Computed values

1. amorphous InGaZnO4, Ga atom (bonded to 6 O; to 5 O without the defect; 2.75 Å from the defect) at interstitial H (charge +1; as a hydroxyl; nearest metals Ga at 2.5 Å, Zn at 2.5 Å, Zn at 2.7 Å, Ga at 2.8 Å and Ga at 3.0 Å): LAK on r2SCAN geometries (remark: such values missed their lab check; a learned potential made the glass; includes a lasting rearrangement of the glass) ⁷¹Ga quadrupolar coupling constant C_Q 18.9 MHz
2. amorphous gallium-zinc oxide (5:1 Ga:Zn), Ga atom (bonded to 4 O; 3.14 Å from the defect) at interstitial H (charge -1; as H on metal; nearest metals Ga at 1.6 Å, Ga at 2.1 Å, Ga at 3.0 Å, Ga at 3.1 Å and Zn at 3.3 Å): r²SCAN (remark: such values missed their lab check; a learned potential made the glass; usually not the lowest form at this charge; includes a lasting rearrangement of the glass; the sign means little, as η is near 1) ⁷¹Ga quadrupolar coupling constant C_Q -19.0 MHz, EFG tensor asymmetry 0.90